First-principles data

crystal & space group & case & functional & remark & electron effective mass [m_e] & experimental value \\
\hline
orthorhombic cesium gold bromide (CsAu2Br3) & Cmcm, No. 63 & - & optB88-vdW & - & 0.41 & - \\
BiSbTe3 & - & nanosheet & DFT-PBE & - & 0.10 & - \\
orthorhombic ZnSiN2 & Pna21 & +1% biaxial strain in the (001) plane & DFT-PBEsol & - & 0.32 & - \\
monoclinic yttrium scandium tantalum oxide (YScTa2O8) & P2, No. 3 & -0.75% uniaxial strain along [100] & DFT (LDA) & doubtful & 3.27 & - \\
monoclinic SnGeSi6O16 & C2, No. 5 & - & DFT-PBEsol & - & 0.79 & - \\
high quartz (silicon dioxide) & - & +1.5% uniaxial strain along [1-100] & DFT-r2SCAN & - & 0.52 & SiO2 (amorphous): electron mass = 0.5 m_e (film, tunnelling effective mass, thermally grown thin oxide, Fowler-Nordheim tunnelling) \\
YScAl2N4 & R-3m & - & WC & - & 0.33 & - \\
tetragonal lithium sodium fluoride (Li4NaF5) & I4/mmm, No. 139 & +1.12% shear strain between [001] and [100] & vdW-DF-cx & - & 0.79 & - \\